Computed values

Calculations on a surface Ti atom (bonded to 5 N, and to O of the adsorbate; 0.1 Å below the adsorbate-free surface's top heavy atom; one of 2 alike) beside intact adsorbed acetylacetone (enol) on TiN(100) (clean surface) (surface coverage 0.86 nm⁻²) with r2SCAN+rVV10 yield a shortest bond length Ti-N of 2.08 Å, a longest bond length Ti-N of 2.13 Å and a bond length Ti-O (to the adsorbate) of 2.16 Å.